Formula	Method	Result
rhombohedral perovskite cesium germanium trichloride	HSEsol	calculated direct band gap 2.57 eV
monoclinic lithium carbonate	B3LYP	high-frequency dielectric constant ε∞ 2.26